Calculations on a Kr interstitial defect (Kr_{i}) in Hg2Cd2ZnTe5 (I-4m2) with r2SCAN+rVV10 yield a volume occupied by a single inserted Kr atom of 110.1 Å3 and a change in total magnetic moment of the cell on adding one Kr atom of 0.00 μ_B.